RbKSrCr2O8 in R3m; HSE (remark: doubtful); hole mass (harmonic mean over directions): 2.855 m_e
monoclinic FeNbO4 in P2/c, +2% biaxial strain in the (001) plane; r²SCAN (remark: doubtful); hole mass (harmonic mean over directions): 1.101 m_e
C7H9NO2S in P1, +1.5% biaxial strain in the (100) plane, other dimensions held; r²SCAN+D3(BJ) (remark: doubtful); hole mass (harmonic mean over directions): 5.142 m_e
In2S3 in Cc, -3% uniaxial strain along [010]; PBEsol+D3; hole mass (harmonic mean over directions): 1.118 m_e
RbCaCl3 in P4/mbm, on the lattice of RbSrCl3; GGA-PBEsol (remark: doubtful); hole mass (harmonic mean over directions): 1.980 m_e
SnPt2S3Se3 in P3m1, -1.6% biaxial strain in the (0001) plane; EV93; hole mass (harmonic mean over directions): 0.592 m_e
Na2SiMoN4 in I-4; GGA-PBEsol (remark: doubtful); hole mass (harmonic mean over directions): 1.590 m_e
C20Cl14N4 in P-1, at 3 GPa; r²SCAN+D3(BJ) (remark: doubtful); hole mass (harmonic mean over directions): 3.626 m_e
SrIn2SnO6 in R-3, -0.5% biaxial strain in the (0001) plane; GGA-PBEsol (remark: doubtful); hole mass (harmonic mean over directions): 2.112 m_e
Mg3Cd2Zn3O8 in Cm; GGA-PBEsol (remark: doubtful); hole mass (harmonic mean over directions): 0.780 m_e
CuV2O6 in P-1, +2% uniaxial strain along [001], other dimensions held; GGA-PBEsol (remark: doubtful); hole mass (harmonic mean over directions): 3.674 m_e
Cd3Zn2Te4Se in Cm, at 1.5 GPa; vdW-DF; hole mass (harmonic mean over directions): 0.186 m_e
sphalerite-type CdSe; GLLB-SC; hole mass (harmonic mean over directions): 0.233 m_e [expt.: CdSe (P63mc): hole mass = 0.6 m_e (density-of-states)]
In3Al4P4As3 in R3m; GGA-PBEsol; hole mass (harmonic mean over directions): 0.204 m_e
LiBaAgHfS4 in P-42c; GGA-PBEsol; hole mass (harmonic mean over directions): 0.696 m_e; median energy of the optical transitions: 5.241 eV
NaHCl2 in Pnnm, +4.5% uniaxial strain along [010], other dimensions held; r²SCAN; hole mass (harmonic mean over directions): 1.452 m_e; energy relative to the unstrained cell: 3.704 meV/atom; uniaxial stress, positive in tension: 1.274 GPa